## ordered InP0.6Sb0.4 in Imm2
HISS results
calculated band gap: 0.5 eV

## CsHg2GaSe4 in I222
hybrid DFT (HSE06) results
calculated band gap: 2.3 eV

## changchengite (IrBiS)
hybrid DFT (HSE06) results
calculated band gap: 1.4 eV

## CsNaSeF6 in P312
AM05 results
calculated band gap: 4.6 eV